SnGe (space group P63mc) by B3PW91 -> calculated minimum direct band gap 0.417 eV
HfZrO4 (space group Pc), -3% (001) biaxial strain by BLYP -> calculated minimum direct band gap 4.026 eV
InGa7P5As3 (space group Cm) by GGA-PBE -> calculated minimum direct band gap 0.761 eV
K3Sb2Cl9 (space group P321), +3% (0001) biaxial strain by r2SCAN meta-GGA -> calculated minimum direct band gap 3.022 eV
GaAl5P5N (space group Cm) by HSE06@PBE -> calculated minimum direct band gap 1.605 eV
PbZnSSe (space group Pmm2) by PBE0@PBE -> calculated minimum direct band gap 2.670 eV
hexagonal La2O3 by HSE06@PBE -> calculated minimum direct band gap 5.811 eV [experiment: La2O3 (C-form, Ia-3): optical gap = 5.6 eV (film, onset of strong absorption, UV absorption edge)]
Zn3NCl3 (space group Pm-3m) by r2SCAN meta-GGA -> calculated minimum direct band gap 1.377 eV
Mo2SSe3, isolated sheet, in-plane uniaxial ε = +1%, ⊥ shortest lattice translation by HSEsol -> calculated minimum direct band gap 2.094 eV
AlBP2 (space group Pm), +1% uniaxial strain along [001], other dimensions held by PBE0@PBE -> calculated minimum direct band gap 1.979 eV
Ge2CO2 (space group I-4m2), -2.4% biaxial strain in the (001) plane, other dimensions held by HSE06@PBE -> calculated minimum direct band gap 2.909 eV
GeZr2O6 (space group C222) by GGA-PBEsol -> calculated minimum direct band gap 4.635 eV